{"compound": "MnMgGe (100) surface", "space_group": "P4/nmm", "system": "7.7 Å thick film", "method": "DFT (PBEsol)", "average nearest-neighbor distance ⟨dNN⟩ [Å]": 2.524, "film thickness (nucleus to nucleus) [Å]": 5.977, "closest atom–atom distance [Å]": 2.393}
{"compound": "Pb3Mg2S4Se (11-20) surface", "space_group": "R-3m", "system": "8.0 Å thick film", "method": "LAK", "remark": "doubtful: the cells may differ in a second way, such as a distortion that only some of them made, so their differences needn't come from the stated change", "ionisation energy [eV]": 5.26}
{"compound": "Ni4FeMn5", "space_group": "P4/m", "method": "DFT (PBEsol)", "DOS within ~0.4 eV of EF [states/eV per atom]": 0.924, "near-EF spin polarization [%]": 1.72, "maximum site-projected spin moment [μ_B]": 3.428}
{"compound": "Fe3CoNi", "space_group": "P4mm", "system": "(110) surface, 3.5 Å film", "method": "r2SCAN meta-GGA", "remark": "doubtful", "near-EF spin polarization [%]": -70.63}